1. ScCo$_{3}$B (Pm$\bar{3}$m): DFT (r2SCAN) lowest optical phonon at the zone centre (negative if imaginary) 130.0 cm⁻¹
2. InGa4P3As2 (R3m): DFT (r2SCAN) lattice constant a 3.978 Å, lattice constant c 48.83 Å, density 4.737 g/cm³, mean distance to the nearest neighbour 2.395 Å
3. In2Al3P5 (I-4m2), at 1 GPa: DFT (r2SCAN) volume 22.2 Å³ per atom
4. TiMo$_{3}$S$_{4}$Te$_{4}$ (P3m1), -0.5% uniaxial deformation along [11$\bar{2}$0]: r2SCAN+D3(BJ) density of states within about 0.4 eV of the Fermi level 0.328 states/eV per atom, energy relative to the unstrained cell 0.150 meV/atom, uniaxial stress, positive in tension -0.505 GPa
5. ordered Hf$_{0.5}$Zr$_{0.5}$S$_{1.5}$Te$_{0.5}$ (P3m1): r2SCAN+rVV10 density 5.510 g/cm³, mean distance to the nearest neighbour 2.609 Å, lattice constant a 3.721 Å, lattice constant c 12.40 Å, mean distance from the Zr site to its 3 nearest neighbours 2.533 Å
6. ordered Mg$_{0.25}$Cd$_{0.5}$Hg$_{0.25}$Te (P3m1): DFT (r2SCAN) (remark: without LO-TO splitting) highest zone-center phonon 256 cm⁻¹
7. BaSr$_{5}$SO$_{3}$Te$_{2}$ (Cm): DFT (PBEsol) bulk modulus 50 GPa
8. NaZnCdGaO$_{4}$ (I$\bar{4}$): DFT (r2SCAN) hole mass (harmonic mean over directions) 0.703 m_e, highest zone-centre vibration of the computed cell 651.2 cm⁻¹, energy of mixing from NaCd2GaO4 and NaZn2GaO4 in the I-42m structure -7.396 meV/atom
9. BaS$_{3}$ (Aea2): r2SCAN+D3(BJ) (remark: doubtful: it includes the strain energy of another functional's geometry) formation energy -1.36 eV per atom
10. PbBe$_{4}$SSe$_{4}$ (I$\bar{4}$m2): DD-r2SCANH theoretical smallest direct gap 1.798 eV
11. Sr3AsClBr2 (P4/mmm): DFT (PBEsol) (remark: without LO-TO splitting) highest zone-center phonon 166 cm⁻¹
12. W$_{2}$RuN (P$\bar{6}$m2): hybrid DFT (HSE06) elastic constant C13 229.6 GPa, elastic constant C33 742.3 GPa, elastic constant C44 189.5 GPa, Poisson's ratio (Hill average) 0.313, longitudinal speed of sound in a polycrystal 6.010 km/s, transverse speed of sound in a polycrystal 3.136 km/s
13. orthorhombic PtSi, biaxially strained by +3% in the (100) plane: DFT (PBEsol) lowest optical phonon at the zone centre (negative if imaginary) -28.54 cm⁻¹
14. SrBi$_{2}$O$_{6}$ (P$\bar{3}$1m): DFT (PBEsol) (remark: without LO-TO splitting) highest zone-center phonon 559 cm⁻¹
15. CaMg2N2 (P-3m1): DFT (r2SCAN) volume 13.1 Å³ per atom
16. Ti6AuTe2 (P-62m): SCAN formation energy -0.55 eV per atom